Calculated properties

1. ZrSn<sub>2</sub>O<sub>4</sub> (#139): r2SCAN meta-GGA crystal density 6.31 g/cm^3, formation energy with respect to competing phases 75 meV/atom, E<sub>coh</sub> per atom 5.70 eV atom⁻¹
2. Cu<sub>5</sub>Se<sub>3</sub> (#139): r2SCAN+rVV10 crystal density 6.82 g/cm^3, formation energy with respect to competing phases 140 meV/atom, E<sub>coh</sub> per atom 3.63 eV atom⁻¹, electronic DOS g(E<sub>F</sub>) 0.81 per eV per atom
3. WNi<sub>3</sub>P<sub>4</sub> (#187): r2SCAN+rVV10 crystal density 7.76 g/cm^3, formation energy with respect to competing phases 207 meV/atom, E<sub>coh</sub> per atom 4.97 eV atom⁻¹, electronic DOS g(E<sub>F</sub>) 0.44 per eV per atom
4. La2CoTiS5 (P21/m): r2SCAN+rVV10 crystal density 5.00 g/cm^3, formation energy with respect to competing phases 91 meV/atom, E<sub>coh</sub> per atom 5.60 eV atom⁻¹
5. AgRuTaO<sub>5</sub> (#14): r2SCAN meta-GGA crystal density 8.17 g/cm^3, E<sub>coh</sub> per atom 5.70 eV atom⁻¹, electronic DOS g(E<sub>F</sub>) 0.029 per eV per atom
6. VSi (P21/m): r2SCAN meta-GGA crystal density 4.88 g/cm^3, E<sub>coh</sub> per atom 4.93 eV atom⁻¹, electronic DOS g(E<sub>F</sub>) 0.531 per eV per atom
7. FeAuTe<sub>2</sub> (#122): r2SCAN+rVV10 crystal density 7.49 g/cm^3, formation energy with respect to competing phases 118 meV/atom, E<sub>coh</sub> per atom 3.41 eV atom⁻¹
8. ZnAl<sub>2</sub>TiS<sub>6</sub> (#74), NSP calculation: r2SCAN+rVV10 crystal density 3.22 g/cm^3, E<sub>coh</sub> per atom 4.53 eV atom⁻¹
9. PbIrO<sub>4</sub> (#1): r2SCAN meta-GGA crystal density 10.08 g/cm^3, formation energy with respect to competing phases 102 meV/atom, E<sub>coh</sub> per atom 4.46 eV atom⁻¹, electronic DOS g(E<sub>F</sub>) 0.30 per eV per atom
10. BaMnTaO<sub>5</sub> (#55): r2SCAN+U crystal density 6.50 g/cm^3, formation energy with respect to competing phases 81 meV/atom
11. Zn<sub>3</sub>BN<sub>3</sub> (#174): r2SCAN meta-GGA crystal density 4.58 g/cm^3, formation energy with respect to competing phases 211 meV/atom, E<sub>coh</sub> per atom 3.77 eV atom⁻¹
12. Ga<sub>2</sub>TaO<sub>3</sub> (#14): r2SCAN meta-GGA crystal density 7.40 g/cm^3, formation energy with respect to competing phases 123 meV/atom, E<sub>coh</sub> per atom 5.67 eV atom⁻¹, electronic DOS g(E<sub>F</sub>) 0.16 per eV per atom